{"formula": "NaScNi4Si2", "sg": "P-6m2, #187", "case": "same cell size and shape as NaLaNi4Si2", "xc": "PBEsol", "density of states N(E) averaged over approximately EF ± 0.2 eV [states/eV per atom]": 0.594}